Calculated properties

montroseite VO(OH)
functional: r²SCAN
net magnetic moment: 0.50 μB per atom

NaEu₂InSe₄ [#65]
functional: r2SCAN+rVV10
remark: the magnetic order is undecided
net magnetic moment: 1.72 μB per atom

Cs₂PdI₂Br₄ [#65]
functional: HSEsol
net magnetic moment: 0.00 μB per atom

Mn₂Fe₂SiP [#174]
functional: r²SCAN
net magnetic moment: 1.53 μB per atom

RbPb₂Br₅ [#140]
functional: HSEsol
net magnetic moment: 0.00 μB per atom

Cr₂MnC₂ [#62]
functional: PBE
net magnetic moment: 0.00 μB per atom

ScRuGe [#189]
functional: r²SCAN
net magnetic moment: 0.00 μB per atom

GaZr₂AsS₂ [#115]
functional: PBE
net magnetic moment: 0.00 μB per atom

LiCoCrF6 [P42nm]
functional: r²SCAN
net magnetic moment: 0.00 μB per atom

B3Se4S [P21/c]
functional: r2SCAN+rVV10
net magnetic moment: 0.00 μB per atom

Y2Fe3Co [P63/mmc]
functional: PBEsol
net magnetic moment: 0.98 μB per atom

Mo₃O₅ [#15]
functional: r2SCAN+U
net magnetic moment: 0.00 μB per atom

Li2Ca2Te3 [R-3m]
functional: PBE
net magnetic moment: 0.00 μB per atom

CsTlAgF₆ [#119]
functional: r²SCAN
net magnetic moment: 0.00 μB per atom

Na3As [Fm-3m]
functional: HSEsol
net magnetic moment: 0.00 μB per atom

Li2CoGeO4 [Pc]
functional: r2SCAN+U
net magnetic moment: 0.00 μB per atom